abstraction GeH4(g) + Cl(g) → GeH3(g) + HCl(g)
functional: ωB97X-D3(BJ)
ΔS_r(T = 298 K, P = 1 bar): 34.2 J/(mol K)
reaction zero-point energy change ΔE_ZPE: -7.5 kJ mol⁻¹

gas-phase oxidative addition Rh(EtCp) + H2 → RhH2(EtCp)
functional: ωB97X-D3(BJ)
ΔS_r(T = 298 K, P = 1 bar): -135.4 J/(mol K)
reaction zero-point energy change ΔE_ZPE: 17.6 kJ mol⁻¹

gas-phase abstraction Ru(cymene)(chd) + OH → Ru(cyclo[C(CH(CH3)2)CHCHC(CH2)CHCH])(chd) + H2O, chd: 1,3-cyclohexadiene, cymene: p-cymene
functional: ωB97X-D3(BJ)
ΔS_r(T = 298 K, P = 1 bar): 7.3 J/(mol K)
reaction zero-point energy change ΔE_ZPE: -2.4 kJ mol⁻¹

the gas-phase ligand exchange TiBr4 + SiCl4 → TiBr3Cl + SiBrCl3
functional: ωB97X-D3(BJ)
ΔS_r(T = 298 K, P = 1 bar): 26.3 J/(mol K)
reaction zero-point energy change ΔE_ZPE: -0.3 kJ mol⁻¹

gas-phase reaction between SiH(CH3)3 and SiHCl yielding the insertion product CH3Si(CH3)2SiH2Cl
functional: ωB97X-D3(BJ)
ΔS_r(T = 298 K, P = 1 bar): -157.6 J/(mol K)
reaction zero-point energy change ΔE_ZPE: 9.7 kJ mol⁻¹

gas-phase formation of VH(O)Cl2 and AlH2Cl from VOCl3 and AlH3 via ligand exchange
functional: ωB97X-D3(BJ)
ΔS_r(T = 298 K, P = 1 bar): 28.8 J/(mol K)
reaction zero-point energy change ΔE_ZPE: 3.2 kJ mol⁻¹

reaction MoOCl4(g) + Si2Cl6(g) → MoO(SiCl3)Cl3(g) + SiCl4(g)
functional: ωB97X-D3(BJ)
ΔS_r(T = 298 K, P = 1 bar): -2.1 J/(mol K)
reaction zero-point energy change ΔE_ZPE: 0.7 kJ mol⁻¹

gas-phase reaction between ZrF4 and SiCl2 yielding the insertion product Zr(SiCl2F)F3
functional: ωB97X-D3(BJ)
ΔS_r(T = 298 K, P = 1 bar): -146.2 J/(mol K)
reaction zero-point energy change ΔE_ZPE: 6.2 kJ mol⁻¹